{"compound": "Ti₂Ta₂NbWCo₂", "space_group": "P-4m2", "system": "2/2 superlattice", "method": "DFT-HSE06", "ΔH_f [eV atom⁻¹]": 0.1}